Computed values

compound, space group, theory, net moment [μB per atom]
Na3Si2B6, P-3m1, DFT (r2SCAN), 0.00
CsAlTe₂, "I4/mcm, tetragonal", r2SCAN+rVV10, 0.00
SrMgTe₂, "P2/m, monoclinic", r2SCAN+rVV10, 0.00
Ba6CaNi2W3O18, I4/m, DFT (r2SCAN), 0.00